First-principles data

## TaMo3N4 in No. 12
PET-OMAD-S (machine-learned potential) results
incompressibility: 334 GPa

## Fe2CoNi in No. 225
EAM (force field) results
incompressibility: 157 GPa

## CaSnO2S in No. 123, in the unit cell of CaTiO2S
MACE-MPA-0 (machine-learned potential) results
incompressibility: 198 GPa

## BaFeCO2 in No. 123
SevenNet-0 (machine-learned potential) results
incompressibility: 114 GPa